{"formula": "aluminum replacing hafnium paired with a vacancy of oxygen at the 180-degree domain wall on (010) in polar orthorhombic (Pca21) HfO₂", "case": "Pbca-like wall with tetragonal mode reversed and polar layers in registry, q = +1, defect pair at (0, 0, 0) and (-0.25, -0.25, 0.25) in the nonpolar parent cell, 3-fold coordinated O site, one pair per 53 Å² of wall", "xc": "r2SCAN+rVV10", "minimum bond length at Al in the minimum-energy configuration at the domain wall [Å]": 1.81, "AIM charge of Al (Bader partitioning) at its optimal site at the domain wall [e]": 2.59, "distance from Al to its nearest bonded neighbor in the preferred domain [Å]": 1.82, "Bader partial charge of the aluminum atom in its preferred domain [e]": 2.58}
{"formula": "aluminum replacing zirconium paired with a vacancy of oxygen at the 180-degree domain wall on (010) in polar orthorhombic (Pca21) ZrO₂", "case": "Pbca-like wall with tetragonal mode reversed and polar layers in registry, q = +1, defect pair at (0, 0, 0) and (0.25, -0.25, -0.25) in the nonpolar parent cell, 3-fold coordinated O site, one pair per 54 Å² of wall", "xc": "r2SCAN+rVV10", "minimum bond length at Al in the minimum-energy configuration at the domain wall [Å]": 1.90, "AIM charge of Al (Bader partitioning) at its optimal site at the domain wall [e]": 2.59, "distance from Al to its nearest bonded neighbor in the preferred domain [Å]": 1.90, "Bader partial charge of the aluminum atom in its preferred domain [e]": 2.59}